Formula	System	Functional	Remark	Result
La,Ta-codoped polar orthorhombic Hf0.5Zr0.5O2 (Pca2₁) with 3.12% La and 3.12% Ta on the cation sites	cell and ions relaxed to zero stress, single Hf15Zr15LaTaO64 SQS cell, single-domain state, 1 along the long axis, 3 along P measured from the fluorite phase	r2SCAN	not checked against measurements	piezoelectric constant d33 -2.0 pm/V; piezoelectric constant d31 -5.2 pm/V; piezoelectric constant d32 -1.9 pm/V; piezoelectric constant d15 -4.1 pm/V; piezoelectric constant d24 7.9 pm/V; piezoelectric constant d33,f of a clamped film (along c) -4.01 pm/V
wurtzite Ga0.75Sc0.25N containing 16.7 at.% gadolinium relative to total cations	stress-free, Ga28Sc12Gd8N48 SQS supercell, one configuration, monodomain	LDA	the same calculation in r2SCAN+rVV10 missed its lab check	piezoelectric constant d33 23.9 pm/V; piezoelectric constant d31 -9.4 pm/V; piezoelectric constant d15 -4.6 pm/V; piezoelectric constant d33,f of a clamped film (along c) 11.69 pm/V